formula, space group, system, functional, remark, result
MgZnO2, Pmc21, "F substituting for O (next to 3 Mg and 1 Zn), 1 in 16", r2SCAN, -, "lattice parameter a 3.278 angstrom; length of lattice vector b 11.33 angstrom; cell parameter along the c axis 5.203 angstrom; ⟨dNN⟩ (dopant site, 4-fold coordination) 2.168 angstrom; volumetric strain based on volume per atom 2.242 %"
Al16Ni2Ta4NbTi, "Fmm2, #42", -, SOGGA, doubtful: it includes the strain energy of another functional's geometry, E_f -0.23 eV per atom
trititanium aluminide, "P63/mmc, #194", "strontium at the titanium position, 1 of 18 replaced", PBEsol, -, net spin magnetization integrated over the cell 0.001 Bohr magnetons; maximum local spin moment 0.000 Bohr magnetons
aluminum trichloride, -, "zinc at the aluminum position in a sheet, 1 of 8 replaced", HISS, -, ionisation energy 8.94 eV
Pt2MgSrSi2, "P-3m1, #164", "neutral magnesium interstitial, vs. pure elements, 54 atoms/cell", HSE06, doubtful: it includes the strain energy of another functional's geometry, defect formation enthalpy ΔHf 2.07 eV
ScSbSeTe2, -, "bromine at the selenium position in a sheet, 1 of 4 replaced", r2SCAN, doubtful, vacuum work function 4.11 eV
AgPtO2, "C2/m, #12", "iridium at the platinum position, 1 of 6 replaced", LDA, doubtful, net spin magnetization integrated over the cell 0.265 Bohr magnetons; maximum local spin moment 0.115 Bohr magnetons
Ga5AlP5Sb, Pmm2, "Sn substituting for P (site 2 of 5), 1 in 20", DD-RSH-CAM, "doubtful: the run may have ended in a false, metastable or unconverged electronic or spin state", theoretical width of the largest electronic gap close to EF 1.005 eV; net spin magnetization integrated over the cell 0.000 Bohr magnetons; maximum local spin moment 0.037 Bohr magnetons
Zn3SrHg4O8, "R-3m, #166", -, r2SCAN, -, direction-averaged hole mass mh (harmonic mean) 1.259 mₑ; enthalpy of mixing ΔH_mix from the R-3m end members HgZnO2 and HgSrO2 61.35 meV per atom
Cu2ZnSiS4, Pc, "Sb substituting for Si, 1 in 4", optPBE-vdW, -, net spin magnetization integrated over the cell 0.940 Bohr magnetons; maximum local spin moment 0.109 Bohr magnetons
MnCu4Te3Se, "Cm, #8", -, HSE06, -, maximum local spin moment 4.221 Bohr magnetons
CdSr2O3 (001) surface, "Immm, #71", t_film = 10.4 Å, HSE06, -, ionisation energy 3.37 eV